compound & case & functional & remark & overall energy barrier for the domain wall to pass the defect, easier direction [eV] & ΔE$_{barrier}$ for the DW to pass the defect, overall, harder direction [eV] & E$_{b}$ of the pristine domain wall (same wall area) [eV] \\
\hline
paired Sc_Al substituents at the 180° DW on (21-30) in wz-AlN & kinked IDB*, kink spacing 2½ cells, migrating by kink motion, charge state 0, defect at fractional coordinates (0.333, 0.667, 0) and (-0.667, 0.667, 0) of the nonpolar parent cell, one defect per 82 Å² of wall & PBEsol on r2SCAN+rVV10 geometries & not checked against measurements & 1.052 & 1.098 & 0.940 \\